{"compound": "triclinic BiSb₇O₁₄", "space_group": "#1", "method": "TPSS", "remark": "doubtful: it includes the strain energy of another functional's geometry", "Bi₄O₇–Sb₄O₇ mixing energy (P-1 endmembers as reference) [meV atom⁻¹]": -28.85}